First-principles data

Calculations on an O vacancy with added 2 F near the interface of monoclinic HfO2(001) on amorphous SiO2 (0.8 Å into the monoclinic HfO2 from interface 2) with hybrid DFT (HSE06) (remark: one site in one model; not checked against measurements) yield a binding energy (positive if bound) relative to 2 separate atoms of interstitial F 3.4 Å into the monoclinic HfO2 (Fermi level at the CBM of monoclinic HfO2) of 2.40 eV.